Simulation summary

1. CaAu₅Ge₂ in Immm, No. 71: HSE06 (remark: doubtful: it includes the strain energy of another functional's geometry) formation energy -0.25 eV per atom
2. W₆CoPtNi₄ in Amm2, No. 38, under biaxial strain of -3% in the (100) plane: HSE06 calculated band gap 0.00 eV
3. Ti3VCrN5 in R3m, +2% biaxial strain in the (0001) plane, other dimensions held: PBEsol density of states within about 0.2 eV of the Fermi level 0.508 states/eV per atom, spin polarisation near the Fermi level -0.59 %, largest spin moment on one atom 1.978 μB, energy relative to the unstrained cell 15.65 meV/atom, mean in-plane stress, positive in tension 13.40 GPa
4. KGaBr₆ in P1, No. 1: PBEsol (remark: doubtful) hole mass (harmonic mean over directions) 3.264 m_e